Simulation summary

crystal, case, method, result
[Rh(NH3)3(H2O)3]3+ cation in aqueous media, "octahedral, S = 0", B3LYP-D4/C-PCM with no outer waters, O-H bond length of the most positive H 0.974 Å; zero-point energy 521.9 kJ/mol; coordination number of Rh 6
aqueous [Bi(C2H7NO)(OH)(H2O)3]²⁺, "pentagonal pyramidal, singlet, ligand bound by 1 alcohol OH and 1 amine N, protonated at coordinated alcohol O; ligand, in any protonation state: ethanolamine", B3LYP-D4/C-PCM with no outer waters, O-H bond length of the most positive H 0.973 Å; zero-point energy 487.5 kJ/mol; coordination number of Bi 6
[Ag(SO4)(OH)]²⁻ dianion in the aqueous phase, "linear, singlet, ligand bound by 1 sulfuryl O; ligand, in any protonation state: sulfate", B3LYP-D4/C-PCM with no outer waters, O-H bond length of the most positive H 0.969 Å; zero-point energy 73.3 kJ/mol; coordination number of Ag 2
[Sn(C6H4O2)2(H2O)2] dissolved in water, "distorted octahedral, singlet, ligand bound by 4 phenolic O; ligand, in any protonation state: catecholate", B3LYP-D4/C-PCM with no outer waters, O-H bond length of the most positive H 0.974 Å; zero-point energy 589.1 kJ/mol; coordination number of Sn 6
aqueous [Sr(C2HO4)(H2O)6]⁺, "dodecahedral, singlet, ligand bound by 2 carboxyl O, protonated at carboxyl O; ligand, in any protonation state: oxalate", B3LYP-D4/C-PCM with no outer waters, O-H bond length of the most positive H 0.984 Å; zero-point energy 461.6 kJ/mol; coordination number of Sr 8
aqueous [PbBr(H2O)4]⁺ ion, "roughly square pyramidal, singlet", B3LYP-D4/C-PCM with no outer waters, O-H bond length of the most positive H 0.972 Å; zero-point energy 246.8 kJ/mol; coordination number of Pb 5
Ce(C5HF6O2)(H2O)6²⁺ (aq), "square antiprismatic, doublet, ligand bound by 2 carbonyl O; ligand, in any protonation state: hexafluoroacetylacetonate", B3LYP-D4/C-PCM with no outer waters, O-H bond length of the most positive H 0.971 Å; zero-point energy 540.8 kJ/mol; coordination number of Ce 8